DFT results

* K3LiS2 in R32: HSE06 calculated band gap 3.4 eV
* cubic BiSrRb in F-43m: HSE06 calculated band gap 1.1 eV
* monoclinic GaBiO3 in Cm: r²SCAN calculated band gap 2.6 eV
* Sr2MnAlO5 in Ima2: HSE06 calculated band gap 3.0 eV